DFT results

r²SCAN predicts that a neutral vacancy on the Si sublattice (V_Si) in orthorhombic Rb6Si10O23 (#38) (8f position, fractional coordinates 0.19, 0.2, 0.97, silicon-rich environment) has a ΔM_net of 0.0 μ_B.
r²SCAN gives a (100)-oriented surface of orthorhombic NiZrGe (#62) (terminated by half a plane of Zr, with half a plane of Zr and Ni beneath) a work function Φ of 3.71 eV.
r²SCAN predicts that a (11-1)-oriented surface of monoclinic YLuO3 (#5) (O-terminated, with LuO, O and 2 Y beneath and, on the other side, LuO3-terminated, with Lu2YO3 beneath) has a mean surface excess energy per unit area of 1.40 J m⁻², an energy of occupied surface states above the valence band maximum of 0.20 eV, an empty surface state depth below EC of 0.72 eV and a mean direction-averaged surface stress (tensile positive) of 0.4 N/m.
DD-RSH-CAM gives a native In interstitial (In_i) in orthorhombic In2Ra2O5 (#46) a (3+/+) defect level above the top of the valence band of 2.39 eV and a (3+/+) defect level below the bottom of the conduction band of 0.45 eV.
HSE gives a vacancy on the O sublattice (V_O) in tetragonal gallium monoxide (GaO) (#92) a (2+/0) defect level above the top of the valence band of 1.54 eV, a (2+/0) defect level below the bottom of the conduction band of 3.32 eV, a (0/−) defect level above the top of the valence band of 3.98 eV, a (0/−) defect level below the bottom of the conduction band of 0.88 eV, a (−/2−) defect level above the top of the valence band of 4.31 eV and a (−/2−) defect level below the bottom of the conduction band of 0.55 eV.
r²SCAN predicts that a (130)-oriented surface of orthorhombic WLiSbO6 (#60) (terminated by half a plane of O, with half a plane of O and O beneath) has a specific surface energy of 0.80 J m⁻².
r²SCAN predicts that a random alloy of Zr2Si0.25Ir0.75 (#140) has a volume of 20.0 Å3/atom.
r²SCAN gives a (001)-oriented surface of orthorhombic W3Ta (#63) (W3Ta-terminated, with W3Ta beneath) a specific surface energy of 3.37 J m⁻².
r²SCAN predicts that a (10-11)-oriented surface of rhombohedral lanthanum aluminate (#167) (terminated by half a plane of LaO, with O beneath, from the bulk band edges) has an IP of 6.14 eV.
r²SCAN predicts that a dilute Au solute in cubic CuNi3 (#221) (remark: it replaces Ni) has an enthalpy of solution at saturation of 0.56 eV and a ΔV of 7.8 Å³ per solute atom.
r2SCAN with HSE06 band edges predicts that a vacancy on the O sublattice (V_O) in triclinic strontium germanate (SrGeO3) (#2) (Wyckoff 2i, x = 0.04, y = 0.41, z = 0.4, growth conditions giving the defect its lowest formation energy) (remark: further charges may be stable) has a formation energy with the Fermi level at midgap of 0.39 eV.
r2SCAN with HSE06 band edges predicts that Mn on Li's site in Li2TaNbO6 (R3) (site 3a at 0 0 0) (remark: further charges may be stable) has a zero-phonon line (ZPL) for hole capture at q = +2 of 2.70 eV, a lattice relaxation energy for hole capture by the +2 charge state of 1.32 eV, an average phonon energy ⟨ħω⟩ for hole trapping at a defect of charge +2 of 59 meV, a Huang–Rhys factor (lower bound) for hole capture in the +2 charge state of 22.5, a classical barrier ΔEb for non-radiative hole capture in the +2 charge state of 0.36 eV and a photoluminescence peak energy for radiative recombination of a valence-band hole with the defect in charge state +2 of 1.38 eV.